DFT results

According to r2SCAN molecular dynamics, the recoil ejection of As from the surface of uncovered GaAs(110) substrate (outermost As held by 3 As-Ga bonds to the surface, knocked at 50° to the outward normal with a random open azimuth, 10.06 eV recoil, single trajectory, 1.35 nm² slab cell, 0 K) has a kinetic energy of the arsenic atom's motion normal to the surface at 139.68 fs into the trajectory of 0.98 eV and a kinetic energy of the arsenic atom's motion normal to the surface at 175.7 fs into the trajectory of 0.73 eV.